Simulation summary

1. (101) face of alpha-cristobalite SiO2 carrying 4.9 hydroxyls per square nanometre as single silanols, C atom (in C7H11HfO2; bonded to 3 H and C) of the adsorbed product of the step O-Hf(MeCp)2(OMe)* + H2O → O-Hf(MeCp)(OH)(OMe)* + MeCpH (earlier: Hf(MeCp)2Me(OMe) binds at O-H and loses Me as CH4), coverage 0.61 × 10¹⁴ cm⁻²: HSE06 ΔSCF on r2SCAN+rVV10 geometries (remark: not checked against measurements; the product may have lower forms) core-level C 1s binding-energy shift (relative to C bonded to 3 H and C in gaseous Hf(MeCp)2Me(OMe)) 0.20 eV
2. pristine cobalt (0001) substrate, C atom (in C7H10Pt; bonded to H, 2 C and Pt) of reacted Pt(MeCp)Me3 (split into C7H10Pt (on Co) and 2 × CH3 (on Co)), coverage 1.19 × 10¹⁴ cm⁻²: RPBE ΔSCF on r2SCAN+rVV10 geometries (remark: not checked against measurements; other products may be lower) core-level C 1s binding-energy shift (relative to C bonded to H, 2 C and Pt in gaseous Pt(MeCp)Me3, C-C 1.43 Å, C-Pt 2.33 Å, after adding the adsorbate-free surface's work function) -0.94 eV
3. bare wurtzite ZnO(10-10), C atom (in C2H5S; bonded to 3 H and C) of reacted EtSH (split into C2H5S (on Zn) and H (on O)), coverage 0.75 per nm²: HSE06 ΔSCF on r2SCAN+rVV10 geometries (remark: not checked against measurements; other products may be lower) C 1s core-electron binding energy shift (ΔCEBE) from C bonded to 3 H and C in an isolated EtSH molecule -1.05 eV
4. am-HfO2 with a surface OH concentration of 6.7 per nm², C atom (in a molecule with no bond to the surface; bonded to H, 2 C and Ru; one of 8 alike) of intact adsorbed Ru(EtCp)2, coverage 0.84 × 10¹⁴ cm⁻²: PBEsol ΔSCF on r2SCAN+rVV10 geometries (remark: not checked against measurements; one small patch, and a learned potential made the glass) core-level C 1s binding-energy shift (relative to C bonded to H, 2 C and Ru in gaseous Ru(EtCp)2, a mean over 8 such atoms) -0.73 eV
5. clean β-Ga2O3(010) slab, C atom (in C5H7O2; bonded to O and 2 C; one of 2 alike) of reacted acetylacetone (enol) (split into C5H7O2 (on Ga) and H (on O)), coverage 0.73 × 10¹⁴ cm⁻²: PBEsol ΔSCF on r2SCAN+rVV10 geometries (remark: not checked against measurements; the surface is metastable, as it has a lower form; other products may be lower; less sure, as electrons probably drifted into a level that the hole pulls down) C 1s BE shift vs. C bound to O and 2 C in Hacac vapor, r(C–O) 1.25 Å, r(C–C) 1.43–1.50 Å 0.33 eV
6. am-Ta2O5 with a surface OH concentration of 4.7 per nm², C atom (in C2H5Al; bonded to 2 H, C and Al) of the adsorbed product of the step O-H* + O-AlEt2* → (O)2AlEt* + C2H6 (earlier: AlEt3 monomer binds at O-H and loses Et as C2H6), coverage 0.79 × 10¹⁴ cm⁻²: HSE06 ΔSCF on r2SCAN+rVV10 geometries (remark: not checked against measurements; one small patch, and a learned potential made the glass; the surface is metastable, as it has a lower form; the product may have lower forms) C 1s core-level shift vs. C bonded to 2 H, C and Al in gas-phase Al(C2H5)3 -1.15 eV
7. bare Ru(0001), C atom (bonded to H and 2 C, and to Ru of the surface; one of 2 alike) of intact adsorbed pyridine, coverage 0.99 per nm²: PBEsol ΔSCF on r2SCAN+rVV10 geometries (remark: not checked against measurements) core-level C 1s binding-energy shift (relative to C bonded to H and 2 C in gaseous pyridine, the lower in binding energy of 2 such, after adding the adsorbate-free surface's work function) -1.31 eV
8. pristine copper (100) substrate, C atom (bonded to H and 2 C, and to Cu of the surface; one of 3 alike) of intact adsorbed Ru(EtCp)2, coverage 0.99 × 10¹⁴ cm⁻²: PBEsol ΔSCF on r2SCAN+rVV10 geometries (remark: not checked against measurements; partly dissociated, with a bond stretched by over 18%) core-level C 1s binding-energy shift (relative to C bonded to H, 2 C and Ru in gaseous Ru(EtCp)2, a mean over 3 such atoms, after adding the adsorbate-free surface's work function) -0.92 eV